Computed values

Compound	Space group	System	Functional	Result
Ba2GdInSe5	Cmc21	at 600 K	r2SCAN+rVV10	median speed (heat carriers along the best direction) 1.3 km/s; median lifetime (heat carriers along the best direction) 5.0 ps
BiInSeS2	P21/m	at 300 K	r2SCAN+rVV10	median speed (heat carriers along the worst direction) 1.1 km/s; median lifetime (heat carriers along the worst direction) 30 ps
CaY2Te4	P2/m	at 300 K	r2SCAN+rVV10	median speed (heat carriers along the best direction) 1.2 km/s; median lifetime (heat carriers along the best direction) 18 ps
KAlTe2	I4/mcm	at 300 K	r2SCAN+rVV10	median speed (heat carriers along the worst direction) 1.1 km/s; median lifetime (heat carriers along the worst direction) 11 ps
MgPSe2S	C2/m	at 300 K	r2SCAN+rVV10	median speed (heat carriers along the worst direction) 1.6 km/s; median lifetime (heat carriers along the worst direction) 43 ps
NiO2 (nickel dioxide)	P63mc	at 600 K	r2SCAN+U+rVV10	median speed (heat carriers along the best direction) 4.6 km/s; median lifetime (heat carriers along the best direction) 11 ps
SrSi(BO3)2	R-3	at 600 K	r2SCAN	median speed (heat carriers along the best direction) 3.2 km/s; median lifetime (heat carriers along the best direction) 1.8 ps
TbPS	Pnma	at 600 K	r2SCAN	median speed (heat carriers along the best direction) 1.9 km/s; median lifetime (heat carriers along the best direction) 5.7 ps
alpha-V2O5	Pmmn	at 600 K	r2SCAN+rVV10	median speed (heat carriers along the best direction) 3.1 km/s; median lifetime (heat carriers along the best direction) 1.6 ps
CrOCl (chromium(III) oxychloride)	Pmmn	at 600 K	r2SCAN+U+rVV10	median speed (heat carriers along the best direction) 3.5 km/s; median lifetime (heat carriers along the best direction) 5.7 ps
NaNbS6	Cc	at 300 K	r2SCAN	median speed (heat carriers along the worst direction) 1.5 km/s; median lifetime (heat carriers along the worst direction) 9.5 ps
KSmP2S6	P21	at 300 K	r2SCAN	median speed (heat carriers along the worst direction) 1.2 km/s; median lifetime (heat carriers along the worst direction) 15 ps
MgGa2Te4	R-3m	at 600 K	r2SCAN+rVV10	median speed (heat carriers along the worst direction) 1.5 km/s; median lifetime (heat carriers along the worst direction) 59 ps
CaGeIrO6	P-31c	at 600 K	r2SCAN	median speed (heat carriers along the worst direction) 1.8 km/s; median lifetime (heat carriers along the worst direction) 7.5 ps
ZrNBr	R-3m	at 300 K	r2SCAN+rVV10	median speed (heat carriers along the best direction) 2.5 km/s; median lifetime (heat carriers along the best direction) 16 ps
BaTm2O4	Pnma	at 600 K	r2SCAN	median speed (heat carriers along the best direction) 2.0 km/s; median lifetime (heat carriers along the best direction) 3.4 ps